DFT results

Ga for Si in plane 3 (site 1, with 4 Si as neighbours) at a contact of amorphous Ti0.50Si0.50 on Si, sample 14 / r2SCAN (VASP, relaxed) / segregation energy from the bulk: -1.26 eV / shift of the electron barrier: 0.359 eV / volume added by the dopant: 5.18 Å³
As for Si in plane 4 (site 1, with 4 Si as neighbours) at a contact of amorphous Ti0.50Si0.50 on Si, wide sample 8 / PET-MAD (a learned potential, unrelaxed) / segregation energy from the bulk: -0.219 eV
S_Ge at the a-Ti₀.₅₀(Si,Ge)0.50/Si₀.₅Ge₀.₅ interface (layer 2, site 4, neighbors: 1 Ti + 2 Ge + 2 Si, sample 1) / PET-MAD (a learned potential, unrelaxed) / segregation energy from the bulk: -0.579 eV
P substituting for Si in plane 4 (site 7, 4 Si neighbors) at the a-Ti₀.₅₀Si₀.₅₀/Si interface, wide sample 5 / PET-MAD (a learned potential, unrelaxed) / segregation energy from the bulk: -0.022 eV
Ga_Si defect at film site 1 of Si/a-Zr₀.₅₀Si₀.₅₀ interface sample 1 (coordination environment: 2 Zr, 3 Si) / r2SCAN (VASP, relaxed) / segregation energy from the bulk: -1.17 eV / shift of the electron barrier: -0.0444 eV / volume added by the dopant: -1.88 Å³
B for Si in the film (site 1, with 1 Ti and 3 Si as neighbours) at a contact of amorphous Ti0.50Si0.50 on Si, sample 10 / PET-MAD (a learned potential, unrelaxed) / segregation energy from the bulk: -0.0297 eV
Ga replacing Ge at site 6 of an amorphous Ti₀.₅₀(Si,Ge)0.50 film in contact with Si₀.₅Ge₀.₅ (sample 11, coordination: 1 Ti, 4 Ge, 1 Si) / r2SCAN (VASP, unrelaxed) / segregation energy from the bulk: -0.397 eV / shift of the electron barrier: 0.0907 eV
B substituting for Si on the film side of the a-Ti₀.₃₃(Si,Ge)0.67/Si₀.₅Ge₀.₅ contact (site 10, coordinated to 5 Ti, 2 Ge and 2 Si, sample 3) / r2SCAN (VASP, relaxed) / segregation energy from the bulk: -0.302 eV / shift of the electron barrier: 0.0024 eV / volume added by the dopant: -5.32 Å³
sample 4 of the contact of amorphous Ti₀.₅₀Si₀.₅₀ on silicon with Si replaced by In at plane 2, site 2 (4 Si neighbours) / PET-MAD (a learned potential, unrelaxed) / segregation energy from the bulk: -0.457 eV
sample 20 of the contact of amorphous Ti₀.₅₀Si₀.₅₀ on silicon with Si replaced by Se at plane 1, site 1 (4 Si neighbours) / r2SCAN (VASP, relaxed) / segregation energy from the bulk: -0.977 eV / shift of the electron barrier: -0.354 eV / volume added by the dopant: 1.81 Å³
a-Ti₀.₅₀Si₀.₅₀/Si contact with Si-site S in the film (wide sample #1, site #1, neighbors 4 × Ti, 3 × Si) / r2SCAN (VASP, unrelaxed) / segregation energy from the bulk: -1.42 eV / shift of the electron barrier: 0.0118 eV
Sb_Si at the a-Ti₀.₅₀(Si,Ge)0.50/Si₀.₅Ge₀.₅ interface (layer 1, site 5, neighbors: 4 Ti + 2 Si, wide sample 4) / r2SCAN (VASP, relaxed) / segregation energy from the bulk: -0.713 eV / shift of the electron barrier: 0.00293 eV / volume added by the dopant: 12.4 Å³